First-principles data

Calculations on the reactant complex of the gas-phase protolysis Cu(iPr-amd) + (CH3)2NNH2 → Cu(CH3N(CH3)NH) + HiPr-amd (singlet; HiPr-amd: N,N'-diisopropylacetamidine, iPr-amd: N,N'-diisopropylacetamidinate) with ωB97X-D3(BJ) yield a H–N distance (bond formed in the reaction) of 2.44 Å and a Mayer bond order of the H–N bond formed in the reaction of 0.04.
With ωB97X-D3(BJ), we obtain for the reactant complex (RC) for the addition reaction RuOF4 + N2H4 → Ru(NH2NH)(OH)F4 in the gas phase (S = 0) a H-N internuclear distance for the bond broken in going from reactants to products of 1.02 Å, a Mayer bond index of the H-N bond that the reaction cleaves of 0.94, a Ru–N distance (bond formed in the reaction) of 2.12 Å, a Mayer bond order of the Ru–N bond formed in the reaction of 0.69, a H–O distance (bond formed in the reaction) of 2.46 Å and a Mayer bond order of the H–O bond formed in the reaction of 0.00.
With ωB97X-D3(BJ), we obtain for an intermediate (INT) between the reactants CrO2Cl2 + NH3 and the addition product Cr(NH2O)(OH)Cl2 in the gas phase (singlet, whose only reacting bonds are the old H-N and the new N-O) (remark: spin-contaminated) a H-N internuclear distance for the bond broken in going from reactants to products of 1.05 Å, a Mayer bond index of the H-N bond that the reaction cleaves of 0.87, a H–O distance (bond formed in the reaction) of 3.70 Å, a Mayer bond order of the H–O bond formed in the reaction of 0.00, a N–O distance (bond formed in the reaction) of 1.38 Å and a Mayer bond order of the N–O bond formed in the reaction of 1.05.
Calculations on the transition state of the gas-phase protolysis SiH(N(CH3)2)3 + PH3 → CH3N(CH3)SiH(PH2)N(CH3)CH3 + HN(CH3)2 (reaction path with spin multiplicity 1) with ωB97X-D3(BJ) yield an incipient H–N bond distance of 1.07 Å and a Mayer bond order of the forming H-N bond of 0.74.